the study of a defect (r²SCAN+rVV10, against HSE06's band edges, with one trapped carrier's self-interaction removed) predicts that phosphorus incorporated on the sulfur sublattice (P_S) in ZnAl2SeS3 (Pnma) has a defect's formation energy in mid-gap, under the growth that favours it of -0.15 eV.

r2SCAN gives Re6C2N (P-62m) a density of 18.58 g/cm³, an energy above competing phases of 2 meV/atom, a cohesive energy of 7.23 eV/atom and a states at Fermi level of 0.24 per eV per atom.

HSE06 predicts that SnGe6Si (I-42m) has a volume of 23.8 Å³/atom.

RPA, on RPBE's structures gives the (110) B2 MgPd surface (sites: 2) an adsorption energy of H in the RPA of -0.31 eV, an adsorption energy of CO in the RPA of -0.65 eV and an adsorption energy of H less that of CO in the RPA of 0.34 eV.

r2SCAN gives Y2ThGeON4 (I4/mcm) a shear modulus of 111 GPa and a Young's modulus of 277 GPa.

r²SCAN+rVV10 gives LiY2AgTe4 (P3m1) a magnetic moment of 0.00 μB/atom.

r2SCAN predicts that SrCaY2Sc4Si4S4 (P21/m) has a bulk modulus of 86 GPa.

r²SCAN+rVV10 gives Mo15Sn2Bi3 (P4/mmm) a density of 10.01 g/cm³, a cohesive energy of 5.20 eV/atom and a states at Fermi level of 0.515 per eV per atom.

r²SCAN+rVV10 gives K3Mn2H2F5 (Immm) a density-of-states mass of the electrons of 4.17 mₑ, a density-of-states mass of the holes of 7.42 mₑ, an electrons' least distance to the next band, among the states near their edge of 0.00 eV, an electron mass in the lightest direction of 3.47 mₑ, an electron mass in the heaviest direction of 12.98 mₑ and a distance from the electrons' edge to the other spin's of 0.00 eV.

r²SCAN+U predicts that Ba2Fe2SiO7 (P21) has a largest atomic moment of 3.75 μB, a magnetisation of 0.00 T and a lead of parallel spins over the best other order of -132 meV per magnetic atom.

the study of a defect (r²SCAN, against HSE06's band edges) predicts that the copper interstitial (Cu_i) in Ba2GaTaO6 (Fm-3m) has a defect's formation energy in mid-gap, under the growth that favours it of 4.68 eV and a mid-gap cost of interstitial Cu from its element of 4.68 eV.

r²SCAN+rVV10 gives TlZr4Te5 (P-6m2) a formation energy of -0.96 eV/atom.

r2SCAN gives Mg2NiIr2Ga (Cmcm) a bulk modulus of 162 GPa.

r²SCAN+rVV10 gives Tl2MgTe2 (Ibam) a formation energy of -0.57 eV/atom.

r2SCAN gives the (301) FeRhAl2 surface (I4/mmm) a surface energy of 2.16 J/m2.

r²SCAN+D4 gives GeBi4Br2 (R-3m) a volume of 32.2 Å³/atom.